DFT results

Compound; Symmetry; Case; Method; Energy relative to the unstrained cell [meV/atom]; Mean in-plane stress, positive in tension [GPa]
GeSi; #156; +1.5% biaxial strain in the (0001) plane, other dimensions held; Tersoff (force field); 6.318; 3.069